Calculated properties

r²SCAN run on niobium carbide (space group Fm-3m, cubic), interstitial F (F_i), another low site, F takes a site of C and pushes that atom out, F next to 6 Nb and 4 C, host C displaced off the lattice sites, 0.42 Å from the nearest ideal C site finished: shortest F-Nb distance = 2.27 Å, shortest F-C distance = 2.46 Å